Simulation summary

| formula | symmetry | system | method | E_form [eV per atom] |
|---|---|---|---|---|
| hexagonal Ti₃Ni₃AlSi₂ | #189 | - | DFT (r2SCAN) | -0.74 |
| trigonal ZrTi₃Sb₄ | #164 | - | DFT (r2SCAN) | -0.62 |
| orthorhombic Pd₃Bi | #51 | - | DFT (r2SCAN) | -0.24 |
| triclinic Fe₃(AsO₄)₂(OH)₂ | #2 | - | r2SCAN+U | -1.50 |
| CdMoTeO6 | P-421m | - | DFT (r2SCAN) | -1.65 |
| rhombohedral PdZrF₆ | #148 | - | DFT (r2SCAN) | -3.02 |
| monoclinic Mn₂FeO₆ | #7 | - | r2SCAN+U | -1.61 |
| monoclinic Rh₁₄B₅ | #8 | - | DFT (r2SCAN) | -0.20 |
| tetragonal NaLa₂CuTe₆ | #129 | - | DFT (r2SCAN) | -1.16 |
| tetragonal Cs₂PtI₂Cl₄ | #139 | - | r2SCAN+rVV10 | -1.38 |
| tetragonal RbCdICl₂ | #127 | - | DFT (r2SCAN) | -1.51 |
| Ta5GeC4 | R-3m | no spin | DFT (r2SCAN) | -0.57 |